crystal & symmetry & theory & result \\
\hline
tetragonal KNaAl₂Te₄ (potassium sodium aluminum telluride) & No. 124 & r2SCAN, of the electrons alone, at long wavelengths & Δn 0.291; index of refraction (n) 2.481 \\
sulvanite copper tantalum telluride & - & a calculation of effective masses (r2SCAN on HSE06's structure, without spin-orbit coupling) & mh* along the lightest direction 0.617 m_e; largest principal effective mass of holes 0.617 m_e; splitting between the top two valence bands at the VBM 0.00 eV \\